S at the O site near the interface of a-HfO2 on ML WS2 (3-coordinated site (all Hf) in amorphous HfO2, 1.3 Å away from interface 1) was studied in HSE06+D3(BJ) (remark: one site in one model; shallow levels aren't counted; includes a wider rearrangement of the stack), where its equilibrium charge state at EF = E_VBM of monolayer WS2 equals 2 e and its stable charge state with the Fermi level at the conduction band minimum of monolayer WS2 equals 0.00 e.